With PBEsol, we obtain for a rutile ruthenium(IV) oxide(001) slab (15.5 Å film) a workfunction of 4.4 eV. Experimentally, RuO2 (tetragonal, P42/mnm) has a work function of 5.2 eV.